Simulation summary

Compound & Case & Method & Remark & Result \\
\hline
NH₂-treated Ga dangling bond (N3 back-bonded) near the Si₃N₄/GaN interface on the polar faces & 0.6 Å inside GaN from interface 1, Si₃N₄/GaN on the (0001) Ga face & DFT (r2SCAN) & one site in one model; the site was built around H, so may be tight; a lower structure may be missing; the passivant also bonds to other atoms; its depth differs with its charge; not checked against measurements & binding energy of NH₂ at the defect relative to a free NH₂ radical (positive if bound), same charge 0 before and after 4.59 eV; binding energy (positive if bound) relative to a free NH₂ radical, Fermi level at the VBM of GaN 2.63 eV; energy released on binding a free NH₂ radical, Fermi level at the middle of the GaN band gap 3.81 eV \\
a Si dangling bond (backed by three O) with added NH2 near the interface of SiO2 on Si0.5Ge0.5(001) strained to Si & 3.2 Å into the amorphous SiO2 from interface 2 & HISS & one site in one model; the site was built around H, so may be tight; a lower structure may be missing; its depth differs with its charge; not checked against measurements & binding energy of NH₂ at the defect relative to a free NH₂ radical (positive if bound), same charge 0 before and after 5.09 eV; binding energy (positive if bound) relative to a free NH₂ radical, Fermi level at the VBM of Si₀.₅Ge₀.₅ 5.09 eV; energy released on binding a free NH₂ radical, Fermi level at the middle of the Si₀.₅Ge₀.₅ band gap 5.09 eV; NH₂ dissociation energy to the free NH₂ radical, Fermi level at the conduction-band edge of Si₀.₅Ge₀.₅ 5.09 eV \\
Si dangling bond (backed by three O) with added NH2 near the interface of nitrided SiO2 on Si(001) & 5.9 Å into the a-SiO₂ from interface 1 & HISS & one site in one model; the site was built around H, so may be tight; a lower structure may be missing; not checked against measurements & binding energy of NH₂ at the defect relative to a free NH₂ radical (positive if bound), same charge 0 before and after 4.29 eV; binding energy (positive if bound) relative to a free NH₂ radical, Fermi level at the VBM of Si 3.90 eV; Eb (>0 bound, free NH₂ radical reference) at midgap EF of Si 4.29 eV; NH₂-radical binding energy, positive if bound, Fermi level at the conduction-band bottom of Si 4.29 eV \\